r2SCAN predicts that gamma-SrRh$_{2}$As$_{2}$ has a mean phonon frequency (Sr) of 97 cm-1, a mean phonon frequency (Rh) of 153 cm-1 and a mean phonon frequency (As) of 169 cm-1.
r2SCAN gives CdZn2O3 (space group Cc) a mean phonon frequency (Cd) of 121 cm-1, a mean phonon frequency (Zn) of 181 cm-1 and a mean phonon frequency (O) of 430 cm-1.
r2SCAN predicts that orthorhombic CuRhSnSe$_{4}$ (space group Imma, No. 74) has a mean phonon frequency (Cu) of 113 cm-1, a mean phonon frequency (Rh) of 186 cm-1, a mean phonon frequency (Sn) of 137 cm-1 and a mean phonon frequency (Se) of 168 cm-1.
r2SCAN+rVV10 gives rhombohedral ordered Hg$_{0.5}$Cd$_{0.5}$Se (space group R3m, No. 160) a mean phonon frequency (Hg) of 58 cm-1, a mean phonon frequency (Cd) of 98 cm-1 and a mean phonon frequency (Se) of 147 cm-1.
r2SCAN+rVV10 predicts that GeSb4Te6S (space group P-3m1) has a mean phonon frequency (Ge) of 95 cm-1, a mean phonon frequency (Sb) of 91 cm-1, a mean phonon frequency (Te) of 93 cm-1 and a mean phonon frequency (S) of 148 cm-1.
r2SCAN gives Ba3PdSn2O9 (space group P-3m1) a mean phonon frequency (Ba) of 114 cm-1, a mean phonon frequency (Pd) of 244 cm-1, a mean phonon frequency (Sn) of 214 cm-1 and a mean phonon frequency (O) of 355 cm-1.
r2SCAN gives monoclinic Ag$_{2}$Ga$_{2}$Se$_{3}$S (space group C2, No. 5) a mean phonon frequency (Ag) of 71 cm-1, a mean phonon frequency (Ga) of 174 cm-1, a mean phonon frequency (Se) of 154 cm-1 and a mean phonon frequency (S) of 258 cm-1.
r2SCAN+rVV10 predicts that CuSbTe2 (space group Pnma) has a mean phonon frequency (Cu) of 129 cm-1, a mean phonon frequency (Sb) of 94 cm-1 and a mean phonon frequency (Te) of 107 cm-1.
r2SCAN predicts that monoclinic FeRh$_{2}$Se$_{4}$ (space group C2/m, No. 12) has a mean phonon frequency of 161 cm-1, a Debye temperature of the mean phonon frequency of 308 K, a widest phonon gap of 0 cm-1, a zero point energy of 29.9 meV/atom and an isochoric specific heat at 298 K of 0.286 J/(g K).
r2SCAN predicts that monoclinic TiSn$_{9}$O$_{20}$ (space group C2/m, No. 12) has a mean phonon frequency (Ti) of 288 cm-1, a mean phonon frequency (Sn) of 213 cm-1 and a mean phonon frequency (O) of 467 cm-1.
r2SCAN gives G-phase Sc$_{6}$Ni$_{7}$Al$_{16}$ a mean phonon frequency (Sc) of 198 cm-1, a mean phonon frequency (Ni) of 168 cm-1 and a mean phonon frequency (Al) of 286 cm-1.
r2SCAN predicts that trigonal Ba$_{2}$CaO$_{3}$ (space group P$\bar{3}$m1, No. 164) has a mean phonon frequency (Ba) of 100 cm-1, a mean phonon frequency (Ca) of 181 cm-1 and a mean phonon frequency (O) of 256 cm-1.